Calculated properties

Compound	Symmetry	Case	Theory	Result
Bi3SbSe3Te3	No. 8	+3% biaxial (001) strain at constant perpendicular cell length	DFT (LDA)	strain energy E_s 13.87 meV/atom; average in-plane normal stress (+ tensile, − compressive) 2.205 GPa
lanthanum scandium aluminum oxide LaScAl2O6	No. 44	uniaxially strained by +1% along [001]	DFT-r2SCAN	strain energy E_s 1.036 meV/atom; uniaxial stress σ (positive in tension) 3.457 GPa
Hf4CN	No. 119	(001) biaxial strain, ε = -1.5%	PET-OMat-S (machine-learned potential)	strain energy E_s 9.528 meV/atom; average in-plane normal stress (+ tensile, − compressive) -6.490 GPa
ScAl3C3	P63/mmc	-0.5% uniaxial strain along [0001]	CHGNet 0.3.0 (machine-learned potential)	strain energy E_s 0.188 meV/atom; uniaxial stress σ (positive in tension) -0.963 GPa
ordered W0.5Mo0.5S2	-	freestanding sheet, strained +4% along both in-plane axes	DFT (LDA)	strain energy E_s 47.76 meV/atom; average in-plane stress (tensile positive) 6.370 N/m
indium telluride InTe	-	freestanding sheet, strained +1% along both in-plane axes	PW91	strain energy E_s 0.816 meV/atom; average in-plane stress (tensile positive) 0.512 N/m
ordered W0.5Mo0.5	No. 67	(010) biaxial strain, ε = -1%	EAM (force field)	strain energy E_s 5.195 meV/atom; average in-plane normal stress (+ tensile, − compressive) -5.375 GPa
B1 AgCl	-	uniaxially strained by +1.5% along [001]	DFT-r2SCAN	strain energy E_s 0.570 meV/atom; uniaxial stress σ (positive in tension) 0.565 GPa